## Zr6AlN (R-3)
r2SCAN results
reflectance (450 nm): 50 %
reflectance (550 nm): 51 %
reflectance (633 nm): 55 %
reflectance (650 nm): 55 %